DFT results

According to DFT (PBEsol), v_Co^{×} (site 3 of 3) in Co9ZrHf2 [#12] (36-atom simulation cell) (remark: doubtful) has a cell spin magnetic moment of 22.24 μB.

According to DFT (PBEsol), Hf_La in La2Sr2O5 [#64] (on 1 of 8 sublattice sites) has a cell spin magnetic moment of 1 μB and a largest single-site spin moment (m_max) of 0.117 μB.

At the DFT (PBEsol) level, In_Sb^{×} (site 1 of 5) in AlIn6As2Sb5 [#8] (42-atom simulation cell) (remark: doubtful: it relaxed to a cell whose proportions differ from the given one's by over 8%) shows a cell spin magnetic moment of 0.244 μB and a largest single-site spin moment (m_max) of 0.032 μB.

At the DFT (PBEsol) level, Ag substituting for V in CaV2O5 [P21/m] (1 in 8) shows a cell spin magnetic moment of 2 μB and a largest single-site spin moment (m_max) of 0.647 μB.

At the DFT (PBEsol) level, Cr_Fe in H4FeO2Br2 [#12] (on 1 of 5 sublattice sites) (remark: doubtful: the moment doesn't fit the electron count, so bands are partly filled on this k-mesh) shows a cell spin magnetic moment of 19.46 μB and a largest single-site spin moment (m_max) of 3.318 μB.

At the r2SCAN meta-GGA level, v_Pd^{×} in CmPd3 [#221] (32-atom simulation cell) shows a cell spin magnetic moment of 0.000 μB and a largest single-site spin moment (m_max) of 6.763 μB.

At the r2SCAN+D3(BJ)-ATM level, N_S (site 2 of 2) in selenium monosulfide (SeS) [#19] (on 1 of 16 sublattice sites) shows a cell spin magnetic moment of 1 μB and a largest single-site spin moment (m_max) of 0.319 μB.

According to r2SCAN meta-GGA, v_Ga^{×} (site 2 of 3) in Ga3In3P2As4 [#156] (48-atom simulation cell) (remark: doubtful) has a cell spin magnetic moment of 0.107 μB and a largest single-site spin moment (m_max) of 0.013 μB.

At the r2SCAN meta-GGA level, As_S (next to 2 Ac and 1 Y) in YAcCs2S4 [#10] (on 1 of 16 sublattice sites) shows a cell spin magnetic moment of 1 μB.

According to DFT (PBEsol), N substituting for O in CdZn3O4 [P-43m] (1 in 16) has a cell spin magnetic moment of 1 μB and a largest single-site spin moment (m_max) of 0.319 μB.

At the r2SCAN+rVV10 level, Te_I (site 2 of 3) in stannous iodide (SnI2) [#12] (on 1 of 18 sublattice sites) shows a cell spin magnetic moment of 0.957 μB and a largest single-site spin moment (m_max) of 0.264 μB.

According to HSE06 hybrid DFT, Li_Cr in CrFr2Se2 [#72] (on 1 of 6 sublattice sites) has a cell spin magnetic moment of 19 μB and a largest single-site spin moment (m_max) of 3.522 μB.

According to DFT (PBEsol), Fe_Cu in Cu2SrO2 [#141] (on 1 of 12 sublattice sites) has a cell spin magnetic moment of 3 μB and a largest single-site spin moment (m_max) of 2.547 μB.

At the DFT (PBEsol) level, Cd_Sc in ordered Sc0.25In0.5Al0.25N [#38] (on 1 of 4 sublattice sites) shows a cell spin magnetic moment of 1 μB and a largest single-site spin moment (m_max) of 0.189 μB.

According to DFT (PBEsol), Fe_Au in AlAu [#62] (doped with 6.25% iron) (remark: doubtful) has a cell spin magnetic moment of 1.025 μB.

According to r2SCAN+D3(BJ), In_Se^{×} (site 7 of 8) in ordered In0.875Ga0.125Se [#156] (48-atom simulation cell) (remark: doubtful) has a cell spin magnetic moment of 0.333 μB and a largest single-site spin moment (m_max) of 0.041 μB.